## trichromium silicide (Cr3Si) (space group Pm-3n, No. 223), point defect Ta_Cr, 1 of 24 replaced
DFT-PBEsol results
substitution energy E_sub: 0.65 eV

## YAlSn2 (space group P4/mmm, No. 123), point defect Y_Sn⁰, calculated in a cell of 32 atoms
OFR2 results
average DOS within approximately ±0.4 eV of the Fermi level: 0.500 states/eV per atom

## HfSeTe (space group P2/m)
HSE06+D3(BJ) results
calculated E_g: 0.00 eV

## NiCu2Al2, (0001)-oriented slab, ~10 Å thick, indexed on the ordered crystal's axes, outermost Al replaced by Mn
DFT-HSE06 results
remark: doubtful: the run may have ended in a false, metastable or unconverged electronic or spin state
average DOS within approximately ±0.2 eV of the Fermi level: 0.326 states/eV per atom
spin polarization near the Fermi level: -22.34 %

## Pd3Pt2Ag3 (space group Amm2, No. 38)
vdW-DF-cx results
calculated E_g: 0.00 eV

## Ti5Cu3Al2 (space group P3m1, No. 156), point defect V_Ti⁰ (site 2 of 5), calculated in a cell of 40 atoms
DFT-r2SCAN results
average displacement of first-nearest-neighbor atoms away from the defect site: -0.055 angstrom
largest displacement magnitude among host-lattice atoms: 0.174 angstrom

## CeCr4Mn3O12 (space group Im-3)
DFT-r2SCAN results
remark: not the ground state
average DOS within approximately ±0.4 eV of the Fermi level: 0.255 states/eV per atom
spin polarization near the Fermi level: 76.57 %
largest atomic spin magnetic moment: 3.863 μ_B

## Mg7CuSi4 (space group P-1), close pair
DFT (LDA) results
remark: doubtful: it includes the strain energy of another functional's geometry
pair interaction energy (negative = attractive): -0.154 eV

## IrRhZnAl (space group F-43m, No. 216)
DFT-PBEsol results
lowest Γ-point phonon frequency excluding acoustic modes (imaginary reported as negative): 176.7 cm⁻¹

## Pb4SSeTe2 (space group R-3m), neutral Te-on-Pb antisite (next to 3 Se and 3 Te), 32-atom cell, from the pure elements
DFT-HSE06 results
remark: doubtful: it includes the strain energy of another functional's geometry
defect formation enthalpy ΔH_f: 2.15 eV

## Nb2WS5Se (space group Cm, No. 8)
vdW-DF results
average DOS within approximately ±0.2 eV of the Fermi level: 0.674 states/eV per atom

## Cs2SnHgBr6 (space group R-3, No. 148)
DFT-r2SCAN results
remark: doubtful
electron effective mass: 0.18 m_0

## Mg2Zn2Te3Se (space group Pm, No. 6)
DFT-HSE06 results
average distance from Te to its 4 nearest neighbors: 2.727 angstrom
average distance from Se to its 4 nearest neighbors: 2.539 angstrom

## Ti4SiC2Sb (space group P-6m2)
DFT-PBEsol results
calculated E_g: 0.00 eV

## Y2Ni2Ga (space group Immm, No. 71), (100) surface, d_slab = 8.3 Å
DFT-PBEsol results
E_vac − E_F: 3.61 eV

## ZnAl4As4Se (space group R3m)
DFT-PBEsol results
orientationally averaged effective hole mass (harmonic average): 0.283 m_0
isotropic shear modulus μ (Hill approximation): 37.25 GPa
polycrystalline Young's modulus (Hill): 94.97 GPa
second-order elastic constant C11: 127.5 GPa
second-order elastic constant C12: 45.50 GPa

## WAl5 (space group C2/c, No. 15), point defect Mo_W, 1 of 6 replaced
SG4 results
remark: doubtful: it includes the strain energy of another functional's geometry
substitution energy E_sub: -0.52 eV

## lead diselenide (PbSe2) (space group Pnnm, No. 58), point defect Se_Pb⁰, calculated in a cell of 24 atoms
DFT-PBEsol results
average displacement of first-nearest-neighbor atoms away from the defect site: -0.272 angstrom
largest displacement magnitude among host-lattice atoms: 0.460 angstrom

## BaZnIn6 (space group P4/mmm, No. 123), point defect V_In⁰ (next to 5 In), relative to the pure elements, supercell of 32 atoms
DFT-PBEsol results
defect formation enthalpy ΔH_f: 0.09 eV

## PtSnNb2S8, point defect V_S⁰ (site 1 of 8) in a sheet, calculated in a cell of 36 atoms
DFT-r2SCAN results
average DOS within approximately ±0.4 eV of the Fermi level: 0.307 states/eV per atom

## HgZn3S3Te (space group P3m1, No. 156), (11-20) surface, d_slab = 6.0 Å
DFT-r2SCAN results
ionisation energy: 5.87 eV

## Zr8N3O2 (space group C2/m), (110) surface, 5.5 Å film
WC results
remark: doubtful: it includes the strain energy of another functional's geometry
γ_surf: 2.06 J/m²

## SrPd2In (space group R-3m, No. 166)
SevenNet-0 (machine-learned potential) results
B_0: 59 GPa

## Zr2PdPt3Si4 (space group C222)
GAM results
calculated E_g: 0.00 eV

## ordered Sn0.125Ge0.125Si0.75 (space group P3m1, No. 156), point defect V_Ge⁰, relative to the pure elements, supercell of 32 atoms
DFT (LDA) results
remark: doubtful: it includes the strain energy of another functional's geometry
defect formation enthalpy ΔH_f: 3.42 eV

## BaSi2 (space group P4332), Br substituting for Si, 1 in 16
DFT-r2SCAN results
calculated occupied-unoccupied gap: 0.000 eV

## Hf2CrN3 (space group Immm, No. 71), (001) surface, d_slab = 4.6 Å
DFT-r2SCAN results
magnetic moment per atom: 0.63 μB/atom

## Mn3Fe (space group P63/mmc, No. 194)
DFT-HSE06 results
average DOS within approximately ±0.2 eV of the Fermi level: 0.872 states/eV per atom

## SrZrSe3 (space group Pnma)
DFT-PBEsol results
calculated lowest direct bandgap: 0.221 eV

## CdHgZn5Te7 (space group R3m, No. 160)
DFT-HSE06 results
calculated maximum bandgap in the neighbourhood of the Fermi energy: 1.315 eV
calculated occupied-unoccupied gap: 1.315 eV

## PdAu2Sn2Sb2 (space group C2/m, No. 12), (110) surface, d_slab = 7.9 Å
DFT-r2SCAN results
calculated E_g: 0.00 eV

## Cd4HgSeTe4 (space group Imm2, No. 44), (100) surface, d_slab = 9.1 Å
optB88-vdW results
remark: doubtful: it includes the strain energy of another functional's geometry
γ_surf: 0.32 J/m²